First-principles data

* hydroxylated (0001) surface of wurtzite ZnO with 5.6 bridging OH groups per nm², band of the O-H stretch of OH bonded to three Zn (3 modes per cell) at the reacting site before the step O-H* + MoO2Cl2 → O-MoO2Cl* + HCl, in-plane cell area of 1.1 nm²: r²SCAN+rVV10 (remark: the slab has an unscreened polarization field) average bond length for the stretching mode 0.961 Å, bond-parallel Cartesian force constant k$_∥$ between the two bonded atoms 50.1 eV/Å²